ZnIn₄SiN₆ [Cm] by HSE06+D3(BJ) => calculated band gap Eg 1.11 eV
GeSnO₃ [Amm2] by HSEsol => calculated band gap Eg 1.98 eV
MgAl₂SiO₆ [P6̄m2], at p = 3 GPa by HSE06@PBE => calculated band gap Eg 3.32 eV
ordered In₀.₂Ga₀.₈P [I4̄] by PBEsol0 => calculated band gap Eg 2.93 eV